Computed values

formula  space group  case  theory  result
Co2FeSnO6  R3  at 600 K  r²SCAN+U  grain-interior phonon thermal conductivity parallel to a at 100 nm grain size 4.2 W m-1 K-1; lattice thermal conductivity along the b axis within a single 100 nm grain 4.2 W m-1 K-1; grain-interior phonon thermal conductivity parallel to c at 100 nm grain size 4.6 W m-1 K-1
La2MoO6  I41/acd  -  r²SCAN  average self-force constant of La 196 N/m; average self-force constant of Mo 884 N/m; average self-force constant of O 203 N/m
InSnO2F  P4mm  -  r²SCAN and r²SCAN+rVV10  largest linear electro-optic coefficient 5.36 pm/V; maximum n³r 47.1 pm/V; maximum electro-optic figure of merit n³r/ε (ε along the field) 6.19 pm/V
cubic F4 Si1  I-43m, no. 217  -  r²SCAN+rVV10  vibrational free energy at 50 K 73 meV atom⁻¹; vibrational free energy at 100 K 69 meV atom⁻¹; vibrational free energy at 200 K 54 meV atom⁻¹; vibrational free energy at 298 K 31 meV atom⁻¹; vibrational free energy at 600 K -74 meV atom⁻¹; vibrational free energy at 1000 K -267 meV atom⁻¹
cubic perovskite SrNiO3  -  -  r²SCAN+U  vibrational free energy at 50 K 46 meV atom⁻¹; vibrational free energy at 100 K 43 meV atom⁻¹; vibrational free energy at 200 K 30 meV atom⁻¹; vibrational free energy at 298 K 8 meV atom⁻¹; vibrational free energy at 600 K -101 meV atom⁻¹; vibrational free energy at 1000 K -303 meV atom⁻¹
trigonal P2 Pd3 S2 Se6  P-3m1, no. 164  mobile electrons  HSE06 + SOC  maximum power factor divided by relaxation time at 300 K 8.3 ×10¹⁰ W/(m K² s); maximum power factor divided by relaxation time at 600 K 19 ×10¹⁰ W/(m K² s); maximum power factor divided by relaxation time at 900 K 31 ×10¹⁰ W/(m K² s)
orthorhombic As1 Mg1 Sb1 Sr2  Cmc21, no. 36  300 K  r²SCAN+rVV10  grain-interior phonon thermal conductivity parallel to a at 100 nm grain size 2.7 W m-1 K-1; lattice thermal conductivity along the b axis within a single 100 nm grain 1.2 W m-1 K-1; grain-interior phonon thermal conductivity parallel to c at 100 nm grain size 1.9 W m-1 K-1
SrCa(O2)2  C2  electrons  HSE06 + SOC  Seebeck coefficient α for a doping density of 1e+18/cm³ at 900 K -748 μV K⁻¹; Seebeck coefficient α for a doping density of 1e+19/cm³ at 900 K -550 μV K⁻¹; Seebeck coefficient α for a doping density of 1e+20/cm³ at 900 K -352 μV K⁻¹; Seebeck coefficient α for a doping density of 1e+21/cm³ at 900 K -164 μV K⁻¹
cubic Ir4 Sn4 Sr3  I-43m, no. 217  -  r²SCAN  unscreened plasma energy ħω_pl 2.1 eV; vF,rms 0.21 ×10⁶ m/s; D(EF) including both spins 0.90 per eV per atom; λ 0.64; electron–phonon transport coupling constant λtr 0.65; energy below which phonons contribute 50% of the transport coupling constant λtr 12 meV
Pd3S2  R32  -  r²SCAN  largest phonon frequency in the Brillouin zone 312 cm-1; phonon band centre 177 cm-1; equivalent Debye temperature for the first phonon frequency moment 340 K; maximum phonon gap 20 cm-1; E_ZPE 33.0 meV atom⁻¹; heat capacity per unit mass at constant volume and 298 K 0.303 J g⁻¹ K⁻¹
orthorhombic Ag1 S1 Sr1 Te2 Y1  Cmcm, no. 63  -  r²SCAN+rVV10  rms vibrational amplitude of Y in the a direction at 298 K 0.086 Å; b-axis RMS displacement of Y at 298 K 0.099 Å; root mean square atomic displacement (Y, ∥ c, 298 K) 0.098 Å; rms vibrational amplitude of Te in the a direction at 298 K 0.098 Å; b-axis RMS displacement of Te at 298 K 0.092 Å; root mean square atomic displacement (Te, ∥ c, 298 K) 0.097 Å
rhombohedral Nb1 O24 P6 Sb3  R3, no. 146  -  r²SCAN  static dielectric constant κ 10.2